Q: What does DD-RSH-CAM give for interstitial P in HfZrO4 (Cmmm) (remark: a lower state may be missing; a further charge may be stable; this method missed its lab check)?
A: The most positive stable charge state is 5 e and the minimum stable charge q_min is -5 e.

Task: estimate the DD-RSH-CAM result for a tantalum dopant on a silicon site (Ta_{Si}) in 4H-carborundum (substitutional site 2a, coordination number 4 with C ligands, mean bond length at the site 1.88 Å) (remark: a lower state may be missing; a further charge may be stable).
Answer: most positive stable charge state 1 e and minimum stable charge q_min -1 e